First-principles data

Crystal  Symmetry  Case  Method  Remark  Result
orthorhombic Ba2CaTi3O9  Amm2  -1.5% (001) biaxial strain  DFT (PBE)  -  cell volume per atom 13 Å^3/atom
tetragonal In2AlP2Sb  I-4m2  +1.5% (001) biaxial strain  DFT-LDA  without LO-TO splitting  top zone-centre optical mode 380 1/cm